bare Cu(111), ordered monolayer of the alcohol C12H26O (R-OH → RO* + ½ H2, R = dodecyl), 5.21 molecules per nm², 2 per cell by rev-vdW-DF2 (remark: this kind of calculation missed its lab check; such tilts were far too large) -> mean chain tilt from the substrate normal 27 degrees
fcc Ag, Ni<sub>Ag</sub> by RPBE (remark: the same calculation in PBEsol missed its lab check) -> relaxation volume ΔV<sub>rel</sub> -8.2 Å^3, biaxial strain coefficient of the formation energy, (111) plane, tensile strain positive 44 meV/%, strain derivative of the defect formation energy under uniaxial tension along [100] 6 meV/%
otherwise bare NiAl(110) slab with adsorbed methanol, molecular adsorption, coverage 1.08 nm⁻² by RPBE (remark: the same calculation in r2SCAN+rVV10 missed its lab check) -> adsorption energy, negative when adsorption is favourable -0.25 eV
cubic GaAs, B<sub>Ga</sub>–H<sub>i</sub> complex, charge +1, atom: As with 1 H at 1.54 Å, 1 B at 2.14 Å and 2 Ga at 2.53 Å, 1.5 Å from the defect by HSE06 ΔSCF on r²SCAN geometries (remark: such values missed their lab check; one k-point can split like atoms by about 0.3 eV) -> As 3d core-electron binding energy shift (ΔCEBE) relative to the pristine lattice 1.14 eV
a-InGaZnO<sub>4</sub> (cooling rate 270 K/ps), O atom (bonded to 2 In and 1 Ga at 1.92 to 2.12 Å), non-defective cell, melt-quench realization 7 by r²SCAN with semicore states (remark: such values missed their lab check; a learned potential made the glass) -> C_Q (e²qQ/h) of ¹⁷O -3.74 MHz
amorphous ternary oxide containing gallium and zinc in a mole ratio of 1 to 5, Zn atom (bonded to 3 O at 1.84 to 1.92 Å), non-defective cell, melt-quench realization 2 by r2SCAN (remark: such values missed their lab check; a learned potential made the glass) -> C_Q(⁶⁷Zn) 51.9 MHz, η<sub>Q</sub> 0.22
reaction AlCpCl* → AlCl* + (Cp)* on Al/Rh-terminated RhAl(110) by harmonic transition-state theory on rev-vdW-DF2 (remark: this method missed its lab check on barriers) -> log10 of the forward rate coefficient in s⁻¹ at 200 °C 10.4, log10 of the forward rate coefficient in s⁻¹ at 300 °C 11.0, log10 of the forward rate coefficient in s⁻¹ at 400 °C 11.3, log10 of the reverse rate constant in s⁻¹ at 300 °C, per site at unit coverages 10.4
Al<sub>3</sub>Ni<sub>2</sub>Lu [P6/mmm], r2SCAN lattice parameters and atomic positions by PBEsol -> ballistic conductance per unit area across the (0001) plane 0.500 ×10¹⁵ S/m², ballistic conductance per unit area across the (10-10) plane 0.428 ×10¹⁵ S/m², ballistic conductance per unit area across the (11-20) plane 0.426 ×10¹⁵ S/m², ballistic conductance per unit area across the (10-11) plane 0.513 ×10¹⁵ S/m²
initially bare Ir(111), after adsorbing 15.7 N per nm², reaction 1/2 N2(g) → N(surface), 0.76 nm² cell by RPBE//r²SCAN+rVV10 (remark: r2SCAN+rVV10 missed its lab check; a rebuilt layer, which a real surface needn't reach) -> mean ΔE<sub>rxn</sub> from zero up to this coverage 1.15 eV, average reaction energy from 11.8 per nm² to this coverage 1.78 eV
interstitial H near the interface of SiO<sub>2</sub> with the ±c faces of 4H-SiC, 4.1 Å into the amorphous SiO2 from interface 2, the C face, (000-1), of 4H-SiC against SiO2, bonded to 1 O at charge +1, bonded to 1 Si at charge -1 by TASK (remark: one site in one model; one charge is only metastable; the same calculation in HSE06 missed its lab check) -> +1/0 trap level above the valence band edge of 4H-SiC 3.22 eV
wurtzite AlN with In on 25% of the cation sites, with the dopants confined to every second basal plane, stress-free, Al36In12N48 cell by LDA -> clamped static relative permittivity perpendicular to the c axis 9.13, c-axis static dielectric constant, strain-clamped 10.10
MoS<sub>2</sub>(bottom)/MoS<sub>2</sub>(middle)/WS<sub>2</sub>(top) trilayer in AbA BaB AcA registry, bottom-up stacking notation, uppercase anions, strained into a commensurate 1×1 cell by r²SCAN+rVV10 (remark: not checked against measurements) -> net electron transfer from layer 1 to the overlying layer 2 -0.10 ×10¹² cm⁻², net electron transfer from layer 2 to the overlying layer 3 0.77 ×10¹² cm⁻²
H* on Ru(0001) with 9.8 pre-adsorbed F* per nm², 1.02 nm² surface supercell by rev-vdW-DF2 (remark: this method missed its lab check on clean surfaces) -> reaction energy of formation from gaseous H<sub>2</sub> -0.41 eV, adsorption energy penalty vs. the clean surface (positive = weaker binding) 0.21 eV
(11-20)-oriented NbSi<sub>2</sub> surface [P6<sub>4</sub>22], outer planes as cut: NbSi2/Nb2Si2/Si2/NbSi2 at depths of 0.0/1.2/1.3/2.4 Å by RPBE//rev-vdW-DF2 (remark: not checked against measurements) -> electron work function 4.10 eV; vs measured: NbSi2 (P6222): work function 4.34 eV
a-InGaZnO (In:Ga:Zn = 1:1:2), Zn atom (bonded to 4 O; 3.67 Å from the defect) at an O vacancy (charge +2; the missing O was bonded to 1 In and 3 Zn; nearest metals In at 2.1 Å, Zn at 2.3 Å, Zn at 2.5 Å, Zn at 2.8 Å and Ga at 3.4 Å) by HSE06 on r²SCAN geometries (remark: such values missed their lab check; a learned potential made the glass) -> C_Q(⁶⁷Zn) -28.2 MHz
e + NiOI → I + NiO+ + 2e (dissociative ionization, gas phase) by CCSD(T)//ωB97X-D3(BJ) (remark: not checked against measurements) -> thermodynamic threshold (T = 0 K) 11.26 eV
monoclinic ZrO<sub>2</sub>, Si<sub>Zr</sub>, N↑ − N↓ equivalent to 0 μB at q = 0 and 1 μB at q = -1, higher-lying local minimum at q = 0 by DD-r²SCAN (remark: the host also self-traps holes; such values missed their lab check) -> vertical optical emission energy, defect to valence band, charge -1 before capture 2.77 eV
gas-phase dissociative ionization e⁻ + ZrCl2(OEt) → ZrCl(OEt) + Cl⁺ + 2 e⁻ by B2GP-PLYP-D3(BJ)//ωB97X-D3(BJ) (remark: not checked against measurements; a ground state's spin is unsure) -> thermodynamic threshold (T = 0 K) 18.31 eV
gaseous BaI2⁺, doublet, rearranged, cation of: barium diiodide by ωB97X-D3(BJ) -> Hirshfeld atomic charge of Ba 1.10 e, Hirshfeld atomic charge of each I -0.05 e, unpaired spin population on barium from Hirshfeld analysis 0.02, unpaired spin population on each iodine from Hirshfeld analysis 0.49
Sn on Ga's site with added H near the interface of amorphous HfO2 on amorphous InGaZnO4, 2.9 Å into the amorphous InGaZnO4 from interface 1 by HSE06 (remark: one site in one model; not checked against measurements) -> energy of reaction for passivation, atoms referenced to H<sub>2</sub> molecules, Fermi energy at midgap of a-InGaZnO<sub>4</sub> (negative = exothermic) -1.90 eV
amorphous ternary oxide containing indium and gallium in a mole ratio of 2 to 1, In atom (neighbours O at 2.08, 2.11, 2.14, 2.29 and 2.31 Å; nearest metal In at 3.06 Å; 2.13 Å from the defect) at an O vacancy (charge +1; the missing O was bonded to 4 In; nearest metals In at 1.9 Å, In at 2.1 Å, In at 2.3 Å, In at 2.5 Å and Ga at 3.4 Å) by LAK on r²SCAN geometries (remark: not checked against measurements; a learned potential made the glass; it may ionize in a larger cell; the isotropic part lacks core polarization; this form is never the stable one in HSE06) -> isotropic hyperfine interaction with the indium-115 nucleus 930 MHz, principal hyperfine parameter A<sub>ii</sub> of ¹¹⁵In (smallest in magnitude) 892 MHz, intermediate-magnitude principal value of the ¹¹⁵In hyperfine tensor 894 MHz, ¹¹⁵In hyperfine interaction along the principal axis of strongest coupling 1005 MHz
zinc-blende AlAs, Ni<sub>i</sub>, zero net charge by r²SCAN + T-matrix (remark: not checked against measurements) -> ν<sub>res</sub> for phonon scattering 1.9 THz
diamond cubic Si [Fd-3m], Pt<sub>Si</sub>, charge -1, spin 1/2, about C1 symmetry, nucleus: Si with 4 Si at 2.34 to 2.36 Å, 3.86 Å from the atom with the most spin by PBEsol on HSE06 geometries (remark: not the lowest state that a search found; the ground state is unsure) -> spin density integrated over the atom's Voronoi cell 0.031 electrons
AlN(10-10), with one NH2 on each top Al and one H on each top N, after adsorbing 6.5 HCl per nm², surface unit cell of 0.93 nm² by r²SCAN+rVV10 -> vacuum potential energy step change from the unmodified surface, relative to the deep-slab potential 0.61 eV